bcc W(110) / Rh2Si-terminated MnP-type RhSi(101) junction, stacking from bottom to top, 11:3 coincidence cell, strain ≤ 2.2%, close-packed rows rotated by 4° from one crystal to the next
functional: r²SCAN + Landauer transport
remark: this method missed its lab check on sharp joins of pure metals; an idealized interface; may not be converged; sensitive to the cell, as the crystal has few channels
specific resistance: 5.68 fΩ m²
mean electron reflection probability (incident from the lower W): 85.7 %
mean electron reflection probability (incident from the upper RhSi): 43.1 %
Landauer conductance per area: 0.1135 ×10¹⁵ S/m²

Σ37 (610)[001] symmetric tilt grain boundary in CsCl-type NiAl
functional: LAK + Landauer transport
remark: the same calculation in r2SCAN missed its lab check on pure metals' clean boundaries
specific resistance: 0.499 fΩ m²
mean electron reflection probability: 32.9 %
Landauer conductance per area: 0.6589 ×10¹⁵ S/m²

Σ21 (541)[-111] symmetric tilt grain boundary in CsCl-type IrAl
functional: LAK + Landauer transport
remark: the same calculation in r2SCAN missed its lab check on pure metals' clean boundaries; may not be converged
specific resistance: 10.7 fΩ m²
mean electron reflection probability: 75.1 %
Landauer conductance per area: 0.07030 ×10¹⁵ S/m²

(11-20) twin interface in WC-type TaN
functional: PBEsol+SOC + Landauer transport
remark: the same calculation in r2SCAN missed its lab check on pure metals' clean boundaries; sensitive to the cell, as the crystal has few channels; may not be converged
specific resistance: 321 fΩ m²
mean electron reflection probability: 84.8 %
Landauer conductance per area: 0.002638 ×10¹⁵ S/m²

the C40 TaSi2(0001) / 6.7 F atoms per nm² / C40 TaSi2(0001) junction, listed from the bottom up, close-packed rows parallel
functional: PBEsol+SOC + Landauer transport
remark: the same calculation in r2SCAN missed its lab check on sharp joins of pure metals; an idealized interface
specific resistance: 5.36 fΩ m²
mean electron reflection probability: 64.6 %
Landauer conductance per area: 0.1205 ×10¹⁵ S/m²

asymmetric 40.5° grain boundary (5 -14 3)/(-5 -13 6) (Σ23) in CsCl-type RuAl
functional: LAK + Landauer transport
remark: the same calculation in r2SCAN missed its lab check on pure metals' clean boundaries; a form of nearly equal energy has another resistance
specific resistance: 1.49 fΩ m²
mean electron reflection probability (incident from the (5 -14 3) grain): 66.2 %
mean electron reflection probability (incident from the (-5 -13 6) grain): 67.0 %
Landauer conductance per area: 0.4458 ×10¹⁵ S/m²

Ni substituting for Si at the asymmetric 104° grain boundary (2 -3 5)/(-1 0 -1) in MnP-type NiSi, most stable configuration found, antisite areal density 6.33 nm⁻²
functional: r²SCAN + Landauer transport
remark: this method missed its lab check on pure metals' clean boundaries; may depend on the cell's size; may not be converged
specific resistance: 2.72 fΩ m²
mean electron reflection probability (incident from the (2 -3 5) grain): 60.5 %
mean electron reflection probability (incident from the (-1 0 -1) grain): 63.4 %
Landauer conductance per area: 0.2281 ×10¹⁵ S/m²

fcc iridium(111) electrodes sandwiching roughly 15 Å of melt-quenched TiN, lowest-energy sample out of 3 small ones, listed bottom-up, close-packed directions aligned, the two leads aligned
functional: r²SCAN + Landauer transport
remark: this method missed its lab check on sharp joins of pure metals; a learned potential made the glass
specific resistance: 7.74 fΩ m²
mean electron reflection probability: 93.6 %
Landauer conductance per area: 0.1210 ×10¹⁵ S/m²

the Σ13 (510)[001] symmetric tilt grain boundary in fcc Rh
functional: r²SCAN + Landauer transport
remark: this method missed its lab check
specific resistance: 0.334 fΩ m²
mean electron reflection probability: 44.3 %
Landauer conductance per area: 1.326 ×10¹⁵ S/m²

Σ11 (441)/(-2-25)[1-10] asymmetric tilt grain boundary in fcc Ir
functional: PBEsol+SOC + Landauer transport
remark: the same calculation in r2SCAN missed its lab check; may not be converged
specific resistance: 0.626 fΩ m²
mean electron reflection probability (incident from the (441) grain): 54.4 %
mean electron reflection probability (incident from the (-2-25) grain): 54.8 %
Landauer conductance per area: 0.8720 ×10¹⁵ S/m²

bcc Mo(110) / D022 Al3V(112) junction, stacking from bottom to top, 11:3 coincidence cell, strain ≤ 0.7%, close-packed rows rotated by 18° from one crystal to the next
functional: PBEsol + Landauer transport
remark: the same calculation in r2SCAN missed its lab check on sharp joins of pure metals; an idealized interface; sensitive to the cell, as the crystal has few channels; its magnetic state is unsure
specific resistance: 8.87 fΩ m²
mean electron reflection probability (incident from the lower Mo): 93.9 %
mean electron reflection probability (incident from the upper Al3V): 33.4 %
Landauer conductance per area: 0.07185 ×10¹⁵ S/m²

bcc Ta(110) / bcc Mo(110) junction, stacking listed from the bottom, up to 2.4% strain, close-packed rows aligned
functional: PBEsol+SOC + Landauer transport
remark: the same calculation in r2SCAN missed its lab check; an idealized interface
specific resistance: 0.677 fΩ m²
mean electron reflection probability (incident from the lower Ta): 59.7 %
mean electron reflection probability (incident from the upper Mo): 37.3 %
Landauer conductance per area: 0.7156 ×10¹⁵ S/m²